[HSE06-D3(BJ)//r2SCAN+rVV10] otherwise H-terminated Ge(001)-(2×1), reaction Si2H5* + H* → SiH2* + SiH4(g) (elimination from an adsorbed fragment; the group's SiH3 leaves with the other site's H, and its Si atom bonds to that site) at neighbouring atoms of two dimers in one row (Ge-Si2H5 and Ge-H), 2.56 nm² cell (remark: not checked against measurements; a lower path may exist): activation barrier = 2.48 eV, reverse barrier (from the adsorbed products) = 1.56 eV
[rev-vdW-DF2//r2SCAN+rVV10] Si(111), with one F on each top Si atom, etch step (*Si)2SiF2 + Br2(g) → (*Si)SiBrF2 + *SiBr (Br2 breaking the Si-Si back bond; once the site has reacted with 1 F2), 1.15 nm² cell (remark: r2SCAN+rVV10 missed its lab check on barriers; a lower path may exist; an adsorbed atom starts beneath the surface): activation barrier (from the adsorbed state) = 0.57 eV, transition-state energy (relative to the separated reactants) = 0.36 eV, overall barrier (largest rise from any state to a later one) = 0.57 eV
[ωB97M-V//r2SCAN+rVV10] α-cristobalite SiO2(101) with 4.9 single silanols per nm², reaction O-SiMe3* + OH → O-SiMe2(OH)* + Me (ligand's substitution by a radical; following O-H* + SiMe3(NMe2) → O-SiMe3* + HNMe2; the grafted Si is bonded to one O of the surface), 1.63 nm² cell (remark: not checked against measurements; a barrierless path may exist; other bonds change too): activation barrier (from an intermediate) = 1.24 eV
[HSE06-D3(BJ)//r2SCAN+rVV10] hydroxylated α-Al2O3(0001), with 15.3 bridging OH per nm², reaction O-H* + (O)2Zr(NEtMe)2* → (O)3Zr(NEtMe)* + HNEtMe (later ligand exchange; following O-H* + Zr(NEtMe)4 → O-Zr(NEtMe)3* + HNEtMe and then O-H* + O-Zr(NEtMe)3* → (O)2Zr(NEtMe)2* + HNEtMe; the grafted Zr is bonded to two O and one OH of the surface), 1.37 nm² cell (remark: r2SCAN+rVV10 missed its lab check on barriers): activation barrier = 0.11 eV, reverse barrier (from the adsorbed products) = 0.75 eV, overall barrier (largest rise from any state to a later one, desorption included) = 0.81 eV
[rev-vdW-DF2//r2SCAN+rVV10] diamond(100)-(2×1), with one H on each dimer atom, etch step H(g) → H (on its neighbour C), with the surface's C-C parted (the first reaction of H• near the C-C back bond of (*C)2(*CH)CH), 1.01 nm² cell (remark: r2SCAN+rVV10 missed its lab check on barriers; another bond may react more easily; semilocal DFT tends to lower or remove radicals' barriers): activation barrier (from the adsorbed state) = 1.39 eV, transition-state energy (relative to the separated reactants) = 1.29 eV, reverse barrier = 0.71 eV, overall barrier (largest rise from any state to a later one) = 1.39 eV
[rev-vdW-DF2//r2SCAN+rVV10] (10-10)-oriented β-Si3N4 covered by NH2 and NH species at respective areal densities of 4.5 and 4.5 per nm², etch step (*N)Si(OH)3 + H2O(g) → *NH + Si(OH)4(g) (H2O breaking the last Si-N back bond; once the site has reacted with 2 H2O; the site also has a dative bond to *NH2), 1.32 nm² cell (remark: r2SCAN+rVV10 missed its lab check on barriers; a barrierless path may exist; a higher saddle may lie on the way; a lower path may exist): activation barrier (from the adsorbed state) = 1.15 eV, transition-state energy (relative to the separated reactants) = 0.44 eV, reverse barrier (from the adsorbed products) = 1.98 eV, overall barrier (largest rise from any state to a later one, desorption included) = 1.36 eV